DFT results

monoclinic Pd2Au8Ag (space group C2/m, no. 12), (110) surface, 7.8 Å film; SG4; work function Φ 4.94 eV
MnNi6Zn (space group P4/mmm), Al substituting for Zn, 1 in 4; GGA-PBEsol; mean density of states in a window of roughly ±0.4 eV centred on E_F 1.147 states/eV per atom; spin polarization around the Fermi energy -2.11 %; total spin moment per cell 21 Bohr magnetons; highest spin magnetic moment among all atomic sites 2.962 Bohr magnetons
CaTaNO2 (space group I4/mcm); HSE; theoretical E_gap 2.26 eV [measured: CaTaNO2 (perovskite, Pnma): optical gap 2.4 eV (powder, 298 K, diffuse reflectance onset)]
rhombohedral PdPbF6 (space group R-3m, no. 166); GGA-PBEsol; average volume per atom 13.3 Å3/atom
monoclinic Ga6Se5S (space group Cm, no. 8), 2D slab, 1 layer; rVV10; enthalpy of formation -0.52 eV/atom
tetragonal Ru3CoNiAl5 (space group P4mm, no. 99), neutral point defect v_Ru (next to 8 Al, 1 Co and 5 Ru), 40-atom cell, from the pure elements; r²SCAN; ΔE_f 1.52 eV
HgGeF6 (space group R-3), Zn substituting for Hg, 1 in 4; PET-OMat-S (machine-learned potential); energy of substitution -2.45 eV
Na2BeGeSe4 (space group I-4), Al substituting for Ge, 1 in 4; GGA-PBEsol; energy of substitution -0.35 eV